First-principles data

r²SCAN+U run on LiCuSbO4 in Imma finished: other spins edge below the valence band top = 0.18 eV, other spins edge above the conduction band bottom = 0.15 eV
r²SCAN+U run on Bi2V3(PO4)6 in P1 finished: other spins edge below the valence band top = 1.11 eV, other spins edge above the conduction band bottom = 0.16 eV
DFT-r2SCAN run on SrEu(CN2)Br2 in Cm finished: other spins edge below the valence band top = 3.26 eV, other spins edge above the conduction band bottom = 0.19 eV
r²SCAN+U run on Mn3Sn3Te2O16 in Cm finished: other spins edge below the valence band top = 1.18 eV, other spins edge above the conduction band bottom = 0.01 eV
r²SCAN+U run on NaMgFeF6 in P321 finished: other spins edge below the valence band top = 0.83 eV, other spins edge above the conduction band bottom = 3.26 eV
r²SCAN+U run on SrCuHg2F8 in P-1 finished: other spins edge below the valence band top = 0.21 eV, other spins edge above the conduction band bottom = 0.06 eV
DFT-r2SCAN run on Ag2ZnF5 in Cc finished: other spins edge below the valence band top = 0.19 eV, other spins edge above the conduction band bottom = 2.02 eV
r²SCAN+U run on SrFe2AmO6 in Pmn21 finished: other spins edge below the valence band top = 0.12 eV, other spins edge above the conduction band bottom = 1.90 eV